Calculated properties

crystal, space group, case, functional, heat of formation [eV atom⁻¹], experimental value
W2Si3O12, "P1, #1", -, DFT (r2SCAN), -2.66, -
Zr2Nb2Zn, "I4/mmm, #139", -, DFT-PBEsol, -0.12, -
TiSe5, "Fmm2, #42", -, r2SCAN+D4, -0.58, -
ordered Cd0.8Zn0.2Se, "R3m, #160", -, r2SCAN+rVV10, -0.73, -
BiWO4F, "P21/c, #14", -, r2SCAN+rVV10, -2.17, -
Hf3TlC2, "P63/mmc, #194", -, DFT-PBEsol, -0.83, -
SrAl5Si, "P4/mmm, #123", -, DFT (r2SCAN), 0.10, -
germanium oxide, "I4/m, #87", spin-paired calculation, r2SCAN+U, -1.85, GeO2 (phase not stated): formation enthalpy = -551 kJ/mol (298 K)
lanthanum rhodium oxide, "Pnma, #62", -, DFT (r2SCAN), -2.40, -
zinc(II) nitrate, "R-3, #148", -, HSE06+D3, -0.53, "Zn(NO3)2 (Pa-3): formation enthalpy = -115.12 kcal/mol, or -0.55468 eV/atom (298 K)"
scandium nickel borocarbide, "P4/mmm, #123", -, DFT (r2SCAN), -0.44, -
Zr2TiS3Cl3, P21/m, -, r2SCAN+rVV10, -1.86, -
anti-ThCr2Si2-type La2BiO2, -, -, DFT-PBEsol, -2.72, -
FeNi2Pt, P4/mmm, -, DFT (r2SCAN), -0.24, -
Sn23O44, P2/m, -, DFT (r2SCAN), -1.83, -
half-Heusler NbIrGe, "F-43m, #216", -, DFT (r2SCAN), -0.73, -
Cs4Cu6O5, P-62c, -, r2SCAN+U, -1.00, -
spinel MnRh2O4, -, -, DFT (r2SCAN), -1.25, -
Li16Cu5Al11, "I-43m, #217", -, DFT (r2SCAN), -0.20, -
BaZnSiS4, "Ama2, #40", -, r2SCAN+rVV10, -1.40, -
AlGePN4, "I212121, #24", -, DFT (r2SCAN), -0.70, -
HfTaO3N, "Amm2, #38", -, DFT (r2SCAN), -2.88, -
Cu2FeAlO4, "P-3m1, #164", -, r2SCAN+U, -1.81, -
In4Bi3, "Cmcm, #63", -, r2SCAN+rVV10, 0.01, -